KNa2CuF8 in P-1 / r²SCAN / closest Cu–F contact distance: 1.76 angstrom / F–F nearest-neighbor distance: 1.97 angstrom / closest Na–F contact distance: 2.25 angstrom / closest K–F contact distance: 2.78 angstrom
Y6SnBi2Te3 in C2/m / r2SCAN+rVV10 / closest Y–Sn contact distance: 3.01 angstrom / closest Y–Bi contact distance: 3.09 angstrom / closest Y–Te contact distance: 3.12 angstrom